ordered In0.25Al0.75As0.75Sb0.25 in P3m1, trigonal; LAK; volume: 26.8 Å³ per atom
Al3BN4 in P-43m, cubic, under an applied pressure of 6 GPa; r2SCAN+D4; volume: 8.9 Å³ per atom
IrPdSi in F-43m; r²SCAN; volume: 14.9 Å³ per atom
ordered LiSn0.5Ge0.5SeS in Fmm2, orthorhombic; PET-OMAD-S (machine-learned potential); volume: 21.1 Å³ per atom
orthorhombic SrCuO2, under an applied pressure of 2.5 GPa; r²SCAN; volume: 13.9 Å³ per atom
NbAuAl2 in P4/mmm, tetragonal, biaxially strained by +2% in the (100) plane; rMS-RPBEl; volume: 16.5 Å³ per atom
Ni4AgSb in C2/m; r2SCAN+rVV10; volume: 12.9 Å³ per atom
HfTaCu in I4mm, tetragonal; GGA-PBEsol; volume: 17.0 Å³ per atom